compound  system  method  remark  passivation reaction energy (negative if exothermic) exchanging atoms with trigonal Se and N2 molecules (Fermi level at mid-gap of GaN) [eV]
Se substituted for the threefold N of a dangling bond backed by two Si and one Ga, near the interface of Si3N4 with the polar faces of GaN  1.4 Å deep in a-Si3N4 on Ga-face GaN (0001), interface 1  hybrid DFT (HSE06)  one site in one model; not checked against measurements  -0.44